Calculated properties

La3RhAl3Ge2 (P31m), neutral Al-on-Ge antisite, 27-atom cell by BEEF-vdW => density of states within about 0.4 eV of the Fermi level 0.502 states/eV per atom
ZnGaNO (Pmc21), (010) slab, 5.6 Å film by DFT-HSE06 => computed band gap 2.8 eV
Ba2CaPt7Al2 (R-3m) by DFT-HSE06 => density of states within about 0.4 eV of the Fermi level 0.290 states/eV per atom
VNiGa (P63/mmc), neutral antisite gallium on the nickel sublattice, 36-atom cell, from the pure elements by DFT-r2SCAN (remark: doubtful) => formation energy 0.7 eV
Y3Ni2Si2 (Immm), (100) slab, 8.0 Å film by DFT-r2SCAN => work function 3.5 eV
FeAl3Si2 (Pbcn), Os substituting for Fe, 1 in 4 by DFT-HSE06 (remark: doubtful: it includes the strain energy of another functional's geometry) => substitution energy -1.9 eV
Ca8As5Se (I-4) by DFT-r2SCAN => lattice constant a 8.913 Å, lattice constant c 8.927 Å
La3AgSnS7 (P63), Cl substituting for S (site 2 of 3), 1 in 14 by DFT-HSE06 => lattice constant a 10.46 Å, lattice constant c 6.076 Å, mean distance from the doped site to its nearest neighbour 2.888 Å, change in volume per atom 0.530 %
La2Rh4InSn3 (P-4m2), neutral antisite indium on the tin sublattice (5-fold site), 30-atom cell by rev-vdW-DF2 => density of states within about 0.4 eV of the Fermi level 0.708 states/eV per atom
GaAl5As5Sb (Pm) by DFT-r2SCAN => computed widest gap near the Fermi level 1.210 eV, computed gap between filled and empty levels 1.210 eV
K2Cu3Se4O12 (P-1) by DFT-r2SCAN => lattice constant a 5.434 Å, lattice constant b 7.234 Å, lattice constant c 8.378 Å
TaW7 (P-4m2), Zr substituting for Ta, 1 in 4 by N12 => density of states within about 0.4 eV of the Fermi level 0.564 states/eV per atom
TaRhAl2 (P4/mmm), (110) surface, 4.1 Å film by DFT-r2SCAN => mean distance to the nearest neighbour 2.558 Å, distance between the film's outermost nuclei 2.172 Å, shortest distance between two atoms 2.509 Å
ScHfRuCo (P4mm), (110) slab, 4.5 Å film by DFT-PBEsol => density of states within about 0.2 eV of the Fermi level 0.836 states/eV per atom, largest spin moment on one atom 0.000 μB
Sc12ZrAl3 (P4/mmm), neutral Al vacancy (site 2 of 2), 32-atom cell, from the pure elements by PET-OMat-S (machine-learned potential) => formation energy 3.0 eV
HfZrMoIr (F-43m), neutral iridium-site vacancy, 32-atom cell by HISS => density of states within about 0.4 eV of the Fermi level 0.562 states/eV per atom
NiAu4Zn3 (P4/mmm), (110) slab, 6.6 Å film by SOGGA (remark: doubtful: it includes the strain energy of another functional's geometry) => surface energy 1.2 J/m²
Hf3ZrC2N2 (C2/m), (010) slab, 8.1 Å film by DFT-PBEsol => surface energy 3.4 J/m²
MgNi5 (Cmmm) by DFT-HSE06 => computed band gap 0.0 eV
Ti3Pd5 (P4/mmm), cadmium atom occupying a palladium lattice site (next to 5 Pd and 5 Ti), 5% Cd by r²SCAN+SOC => density of states within about 0.4 eV of the Fermi level 0.697 states/eV per atom
Cu2VSe3S (Cm) by MS0 (remark: doubtful: it includes the strain energy of another functional's geometry) => formation energy -0.4 eV per atom
CaInF6, (001)-oriented slab, about 13 Å thick, with Cl for the outermost F by DFT-PBEsol => density of states within about 0.2 eV of the Fermi level 1.953 states/eV per atom
Ca6Sb5P (P31m) by DFT (LDA) => density of states within about 0.4 eV of the Fermi level 0.185 states/eV per atom, energy of mixing from CaP and CaSb in the P-62m structure 29.41 meV/atom
MgAg3Zn3, (0001) film, about 9 Å thick (on the ordered crystal's own axes) by optPBE-vdW => work function 4.6 eV